Calculated properties

[r2SCAN+rVV10//rev-vdW-DF2] the reaction Ru(C2H5)Cp(CO)2(g) + 71/8 O2(g) → Ru(s) + 9 CO2(g) + 13/4 H2(g) + 7/4 H2O(g) (remark: this method missed its lab check, putting depositions too far uphill): electronic energy of reaction = -35.71 eV, Gibbs free energy of reaction at 200 °C and 1 bar partial pressure of each gas = -38.13 eV, Gibbs free energy of reaction at 300 °C and 1 bar partial pressure of each gas = -38.56 eV, Gibbs free energy of reaction at 400 °C and 1 bar partial pressure of each gas = -39.00 eV
[rev-vdW-DF2] reaction Ta(N(CH3)2)5(g) + 31/9 [Al(CH3)2Cl]2(g) + 2 H2(g) → Al3Ta(s) + 4/9 Al(CH3)3(g) + 31/9 Al(CH3)Cl2(g) + 5 CH3NCH2(g) + 9 CH4(g) (remark: this method missed its lab check, putting depositions too far uphill): electronic energy of reaction = 4.79 eV, Gibbs free energy of reaction at 200 °C and 1 bar partial pressure of each gas = -3.33 eV, Gibbs free energy of reaction at 300 °C and 1 bar partial pressure of each gas = -4.94 eV, Gibbs free energy of reaction at 400 °C and 1 bar partial pressure of each gas = -6.51 eV
[r2SCAN+rVV10//rev-vdW-DF2] reaction Rh(hfac)(CO)2(g) + 3/8 Al(CH3)3(g) → Rh(s) + 3/8 Al(hfac)(CH3)2(g) + 1/2 Hhfac(g) + 3/8 CH2CF2(g) + 9/4 CO(g), Hhfac: hexafluoroacetylacetone (enol), hfac: hexafluoroacetylacetonate (remark: this method missed its lab check, putting depositions too far uphill): electronic energy of reaction = 1.21 eV, Gibbs free energy of reaction at 200 °C and 1 bar partial pressure of each gas = -0.40 eV, Gibbs free energy of reaction at 300 °C and 1 bar partial pressure of each gas = -0.71 eV, Gibbs free energy of reaction at 400 °C and 1 bar partial pressure of each gas = -1.02 eV
[RPBE//rev-vdW-DF2] reaction MoO2(acac)2(g) + 2 Si2H6(g) → Mo(s) + 2 CH3C(O)CHCCH2(g) + 4 SiO(g) + 7 H2(g), acac: acetylacetonate (remark: this method missed its lab check, putting depositions too far uphill): electronic energy of reaction = 8.44 eV, Gibbs free energy of reaction at 200 °C and 1 bar partial pressure of each gas = 1.00 eV, Gibbs free energy of reaction at 300 °C and 1 bar partial pressure of each gas = -0.38 eV, Gibbs free energy of reaction at 400 °C and 1 bar partial pressure of each gas = -1.75 eV
[r2SCAN+rVV10//rev-vdW-DF2] reaction CoCp2(g) + 2 SiH2I2(g) → CoSi2(s) + 2/3 CpH(g) + 10/3 C2H2(g) + 5/3 H2(g) + 2 I2(g) (remark: this method missed its lab check, putting depositions too far uphill): electronic energy of reaction = 8.45 eV, Gibbs free energy of reaction at 200 °C and 1 bar partial pressure of each gas = 5.07 eV, Gibbs free energy of reaction at 300 °C and 1 bar partial pressure of each gas = 4.44 eV, Gibbs free energy of reaction at 400 °C and 1 bar partial pressure of each gas = 3.80 eV
[RPBE//rev-vdW-DF2] MoI4(g) + 2 SiH4(g) → MoSi2(s) + 4 H2(g) + 2 I2(g) (remark: this method missed its lab check, putting depositions too far uphill): electronic energy of reaction = -0.12 eV, Gibbs free energy of reaction at 200 °C and 1 bar partial pressure of each gas = -1.60 eV, Gibbs free energy of reaction at 300 °C and 1 bar partial pressure of each gas = -1.88 eV, Gibbs free energy of reaction at 400 °C and 1 bar partial pressure of each gas = -2.16 eV
[rev-vdW-DF2] reaction 1/2 Al(CH3)3(g) + NiCl2(g) → Ni(s) + 1/2 Al(CH3)Cl2(g) + CH3Cl(g) (remark: this method missed its lab check, putting depositions too far uphill): electronic energy of reaction = -2.35 eV, Gibbs free energy of reaction at 200 °C and 1 bar partial pressure of each gas = -2.10 eV, Gibbs free energy of reaction at 300 °C and 1 bar partial pressure of each gas = -2.05 eV, Gibbs free energy of reaction at 400 °C and 1 bar partial pressure of each gas = -2.00 eV
[r2SCAN+rVV10//rev-vdW-DF2] reaction Ti(CH3CH(CH3)O)4(g) + 3 [Al(CH3)2Cl]2(g) → Al3Ti(s) + 3 Al(CH3)Cl2(g) + 4 CH3CHCH2(g) + 5/3 CH3CCH(g) + 4 CO(g) + 73/6 H2(g) (remark: this method missed its lab check, putting depositions too far uphill): electronic energy of reaction = 25.28 eV, Gibbs free energy of reaction at 200 °C and 1 bar partial pressure of each gas = 8.96 eV, Gibbs free energy of reaction at 300 °C and 1 bar partial pressure of each gas = 6.17 eV, Gibbs free energy of reaction at 400 °C and 1 bar partial pressure of each gas = 3.38 eV
[RPBE//rev-vdW-DF2] reaction Cu(hfac)2(g) + 4 H2O(g) → Cu(s) + Hhfac(g) + 3 CO2(g) + C2H2(g) + 6 HF(g), Hhfac: hexafluoroacetylacetone (enol), hfac: hexafluoroacetylacetonate (remark: this method missed its lab check, putting depositions too far uphill): electronic energy of reaction = -1.73 eV, Gibbs free energy of reaction at 200 °C and 1 bar partial pressure of each gas = -6.43 eV, Gibbs free energy of reaction at 300 °C and 1 bar partial pressure of each gas = -7.33 eV, Gibbs free energy of reaction at 400 °C and 1 bar partial pressure of each gas = -8.24 eV
[rev-vdW-DF2] the reaction Pt(CH3)3Cp(g) + 8 H2O(g) → Pt(s) + 8 CO(g) + 15 H2(g) (remark: this method missed its lab check, putting depositions too far uphill): electronic energy of reaction = 12.67 eV, Gibbs free energy of reaction at 200 °C and 1 bar partial pressure of each gas = 1.14 eV, Gibbs free energy of reaction at 300 °C and 1 bar partial pressure of each gas = -0.62 eV, Gibbs free energy of reaction at 400 °C and 1 bar partial pressure of each gas = -2.41 eV
[RPBE//rev-vdW-DF2] reaction Sc(Me-amd)Cp2(g) + SiH3CH3(g) → ScSi(s) + 5/2 CpH(g) + 3/2 HCN(g) + 9/4 H2(g) + 1/4 N2(g) + CH4(g), Me-amd: N,N'-dimethylacetamidinate (remark: this method missed its lab check, putting depositions too far uphill): electronic energy of reaction = 4.43 eV, Gibbs free energy of reaction at 200 °C and 1 bar partial pressure of each gas = 0.36 eV, Gibbs free energy of reaction at 300 °C and 1 bar partial pressure of each gas = -0.37 eV, Gibbs free energy of reaction at 400 °C and 1 bar partial pressure of each gas = -1.10 eV
[r2SCAN+rVV10//rev-vdW-DF2] reaction 7 Al(C2H5)3(g) + ZrCl4(g) → ZrAl3(s) + 4 Al(C2H5)2Cl(g) + 13 C2H4(g) + 13/2 H2(g) (remark: this method missed its lab check, putting depositions too far uphill): electronic energy of reaction = 11.58 eV, Gibbs free energy of reaction at 200 °C and 1 bar partial pressure of each gas = 0.39 eV, Gibbs free energy of reaction at 300 °C and 1 bar partial pressure of each gas = -1.56 eV, Gibbs free energy of reaction at 400 °C and 1 bar partial pressure of each gas = -3.51 eV
[optB88-vdW//rev-vdW-DF2] reaction Co(Me-amd)2(g) + 8 H2O(g) → Co(s) + 4 CO2(g) + 4 HCN(g) + 15 H2(g), Me-amd: N,N'-dimethylacetamidinate (remark: this method missed its lab check, putting depositions too far uphill): electronic energy of reaction = 9.51 eV, Gibbs free energy of reaction at 200 °C and 1 bar partial pressure of each gas = -1.65 eV, Gibbs free energy of reaction at 300 °C and 1 bar partial pressure of each gas = -3.33 eV, Gibbs free energy of reaction at 400 °C and 1 bar partial pressure of each gas = -5.05 eV
[rev-vdW-DF2] W(C6H6)2/CH3OH process for W, W(C6H6)2(g) + 9 CH3OH(g) → W(s) + 9 CO(g) + 12 CH4(g) (remark: this method missed its lab check, putting depositions too far uphill): electronic energy of reaction = -1.02 eV, Gibbs free energy of reaction at 200 °C and 1 bar partial pressure of each gas = -9.66 eV, Gibbs free energy of reaction at 300 °C and 1 bar partial pressure of each gas = -11.20 eV, Gibbs free energy of reaction at 400 °C and 1 bar partial pressure of each gas = -12.74 eV
[r2SCAN+rVV10//rev-vdW-DF2] reaction Cu(hfac)2(g) + 2 [Al(CH3)2Cl]2(g) + 21/2 H2(g) → CuAl(s) + Al(hfac)(CH3)2(g) + 2 Al(CH3)Cl2(g) + CH3CCH(g) + C2H4(g) + 4 CH4(g) + 2 H2O(g) + 6 HF(g), hfac: hexafluoroacetylacetonate (remark: this method missed its lab check, putting depositions too far uphill): electronic energy of reaction = -5.62 eV, Gibbs free energy of reaction at 200 °C and 1 bar partial pressure of each gas = -7.79 eV, Gibbs free energy of reaction at 300 °C and 1 bar partial pressure of each gas = -8.51 eV, Gibbs free energy of reaction at 400 °C and 1 bar partial pressure of each gas = -9.20 eV
[rev-vdW-DF2] reaction Sc(Me-amd)Cp2(g) + Al(N(CH3)2)3(g) → ScAl(s) + 15/2 C2H2(g) + 5 HCN(g) + 17/2 H2(g), Me-amd: N,N'-dimethylacetamidinate (remark: this method missed its lab check, putting depositions too far uphill): electronic energy of reaction = 31.47 eV, Gibbs free energy of reaction at 200 °C and 1 bar partial pressure of each gas = 15.29 eV, Gibbs free energy of reaction at 300 °C and 1 bar partial pressure of each gas = 12.51 eV, Gibbs free energy of reaction at 400 °C and 1 bar partial pressure of each gas = 9.71 eV